Calculated properties

According to DFT-r2SCAN, PbBrF [P4/nmm] has a net moment of 0.0 μB/atom.

According to DFT-HSE06, BeAl2SnO6 [#62] has an energy of formation of -2.7 eV/atom.

At the DFT-HSE06 level, MnSnN2 [#33] shows a calculated least direct gap of 1.31 eV and a calculated band gap with spin-orbit coupling of 1.31 eV.

At the r²SCAN+U level, AgFeV2O7 [#2] shows a density of 4.42 g/cm³ and an energy above competing phases of -3 meV/atom.

At the r²SCAN, harmonic level, ThB4 [#127] (element: Th) shows a lowest optical phonon at Γ (negative if imaginary) by r2SCAN of 96 cm⁻¹, a highest phonon at Γ without the LO shift by r2SCAN of 1117 cm⁻¹, a lowest phonon among the waves that double the cell (negative if imaginary) by r2SCAN of 82 cm⁻¹, a most imaginary phonon (negative, or 0 if there is none) by r2SCAN of 0 cm⁻¹, a top of the phonon spectrum by r2SCAN of 1117 cm⁻¹ and a mean phonon frequency by r2SCAN of 521 cm⁻¹.

According to DFT-PBEsol, ScW2C3 [#194] has a calculated band gap of 0.0 eV.

According to DFT-r2SCAN, MgTa2O6 [P42/mnm] has a density of 7.81 g/cm³, an energy above competing phases of 6 meV/atom and a cohesive energy of 6.99 eV/atom.

According to r²SCAN+rVV10, GeAs2 [Pnma] has a bulk modulus of 28 GPa.

At the DFT-r2SCAN level, NbMoSi4 [P4/mmm] shows a resistivity at 300 K of a square wire 8 nm wide in r2SCAN of 32.8 μΩ cm.

According to r²SCAN+rVV10, the (10-15) surface plane of ordered W0.5Mo0.5SeS [#187] (remark: may be polar) has a surface energy of 1.1 J/m2.

At the DFT-r2SCAN level, Mo2I [#164] shows a calculated band gap of 0.0 eV.

At the DFT-r2SCAN level, ordered Ta0.5Nb0.5Ni3 [#123] shows a bulk modulus of 237 GPa.